Crystal  Space group  Theory  Result
BaSrF4  P-6  r2SCAN meta-GGA  magnetization M 0.00 μB/atom
Cr3Cs2O12Zr  R32, #155  r2SCAN meta-GGA  calculated density 3.70 g cm⁻³; cohesive energy of the solid 5.11 eV atom⁻¹
Na5P3S10  C2, #5  r2SCAN+rVV10  V/N 23.4 A^3/atom
Nd2SrTe4  I-42d, #122  DFT (PBE)  V/N 32.4 A^3/atom
NaLi2FeAs2  I-42d  r2SCAN meta-GGA  magnetization M 0.00 μB/atom
Co2GeLi  Fm-3m, #225  DFT (PBE)  magnetization M 0.00 μB/atom
Li5Yb2Bi2As  I4mm  r2SCAN+rVV10  Young modulus 72 GPa
(C2H8N)2(Br2)Br2  C2/m, #12  r2SCAN+D4  magnetization M 0.00 μB/atom